RPBE+D3 predicts that rock-salt rubidium fluoride (-3% biaxial strain parallel to (110), zero out-of-plane strain) has a mean electron mass of 0.50 m_e.

PBEsol gives Zn₃GaAlO₆ [R3m] (+3% [0001] uniaxial strain) a mean electron mass of 0.21 m_e.

PBEsol predicts that GeSi₄C₅ [Imm2] (in the unit cell of SnSi₄C₅) (remark: doubtful) has a mean electron mass of 0.30 m_e.

PBE predicts that CsP₄F₁₃ [I4̄] has a mean electron mass of 5.28 m_e.

PBE gives CsAu3O2 [P-3m1] (-2.25% biaxial strain in the (10-10) plane, other dimensions held) (remark: doubtful) a mean electron mass of 1.45 m_e.

PBEsol predicts that Mg₃ZnO₄ [C2/m] (+2.25% [100]/[010] shear strain) has a mean electron mass of 0.31 m_e.

rev-vdW-DF2 gives Ge2Y2Te5 [P-3m1] a mean electron mass of 0.20 m_e.

PBEsol predicts that MgAl2ZrO6 [R32] has a mean electron mass of 0.64 m_e.

LDA gives GeSiN2O [Cm] (-1.5% biaxial strain in the (001) plane) a mean electron mass of 0.46 m_e.

GLLB-SC gives CdZnTe₂ [Cm] ((001) biaxial strain, ε = +1.5%) a mean electron mass of 0.09 m_e.

PBEsol gives LiAlTi₂O₆ [Pmm2] (in the unit cell of LiAlZr₂O₆) (remark: doubtful: the cells may differ in a second way, such as a distortion that only some of them made, so their differences needn't come from the stated change) a mean electron mass of 2.26 m_e.

PBE+D3(BJ) predicts that CdPTe₃ [C2/m] ((001) biaxial strain, ε = +1.2%) has a mean electron mass of 0.34 m_e.

PBE predicts that InAl₂PAs₂ [Imm2] has a mean electron mass of 0.09 m_e.

GFN1-xTB (tight binding) predicts that Mo₄SSe₇ [Pm] ((001) biaxial strain, ε = +3%) (remark: doubtful: it relaxed to a cell whose proportions differ from the given one's by over 8%) has a mean electron mass of 0.92 m_e.

PBEsol gives LuY₂O₄Cl [P4/mmm] (P = 9 GPa) a mean electron mass of 0.51 m_e.

revPBE gives Zn₅S₂Se₂Te [R3m] a mean electron mass of 0.13 m_e.

LDA predicts that GaB₂As₂Sb [P3m1] (remark: doubtful: the gap is so narrow that the bands may be inverted) has a mean electron mass of 0.18 m_e.

LDA gives Al₄Ga₂PNAs₄ [C222] a mean electron mass of 0.09 m_e.

PBEsol predicts that elpasolite caesium silver antimony chloride (+2% biaxial strain parallel to (110), zero out-of-plane strain) (remark: doubtful) has a mean electron mass of 0.35 m_e.

rev-vdW-DF2 predicts that orthorhombic SiSe2 [Ibam] (+1.5% biaxial strain in the (001) plane, other dimensions held) has a mean electron mass of 0.62 m_e.

WC gives an atomically thin sheet of ZrSSe (-0.8% in-plane biaxial strain) a mean electron mass of 0.37 m_e.

PBE gives CaSrSn2O6 [P4/mmm] a mean electron mass of 0.19 m_e.

PBEsol predicts that Zr₃SiO₈ [P2/m] has a mean electron mass of 0.68 m_e.

r2SCAN predicts that Hf₂ZrO₆ [P3̄m1] (P = 10 GPa) has a mean electron mass of 1.04 m_e.